Calculated properties

r2SCAN+D3(BJ) predicts that Mo3S6Se2Ti (Pmm2, no. 25) has an electronic density of states near the Fermi level (within about 0.4 eV) of 0.335 states/eV per atom.
HISS predicts that C4HfNbTa2(11-20) (R3m, no. 160) (7.9 Å film) (remark: doubtful: it includes the strain energy of another functional's geometry) has a surface energy of 3.8 J/m².
r2SCAN+D3(BJ)-ATM+SOC gives SrAgTaS4 (P21/m) a formation energy per atom of -1.3 eV/atom.
HISS gives ordered Mg0.5Zn0.5Te(010) (Pna21, no. 33) (13.3 Å film) (remark: doubtful: it includes the strain energy of another functional's geometry) a surface energy of 0.3 J/m².